r2SCAN meta-GGA gives an In atom (neighbours O at 2.15, 2.17, 2.23 and 2.25 Å; nearest metal Ga at 2.96 Å; 3.87 Å from the defect) with the most spin in its sphere at an O vacancy holding one H (charge 0; as H on metal; the missing O was bonded to 2 In and 1 Ga; nearest metals Ga at 2.1 Å, Ga at 2.3 Å, In at 2.5 Å, In at 2.7 Å and In at 3.4 Å) in InGaZnO₄ in the amorphous state (remark: a learned potential made the glass; it may ionize in a larger cell; this form is never the stable one in HSE06) a s-projected atomic spin population (PAW sphere) of 0.204 electrons, a n_p↑ − n_p↓ within the atomic PAW sphere of 0.050 electrons and a local d spin magnetization in the PAW sphere of -0.003 electrons.